DFT results

* ZnO(0001) (wurtzite, hydroxylated, 5.6 bridging OH/nm²), surface Zn atom (bonded to 3 O, and to N of the adsorbate; 1.1 Å below the adsorbate-free surface's top heavy atom) beside the adsorbed product of the step O-In(NMe2)2* + H2O → O-In(NMe2)(OH)* + HNMe2 (earlier: In(NMe2)3 monomer binds at O-H and loses NMe2 as HNMe2), surface concentration Γ = 0.92 nm⁻²: PBEsol ΔSCF on r²SCAN+rVV10 geometries (remark: its lab check passed, but had no case like this; the slab has an unscreened polarization field; the slab's own field lowers the top's lines by roughly 0.2 eV against the substrate's; its calibration, in a metal, may not carry over; the product may have lower forms) Zn 2p3/2 binding energy (referenced to the vacuum level of the adsorbate-free surface, calibrated to one measured line) 1024.27 eV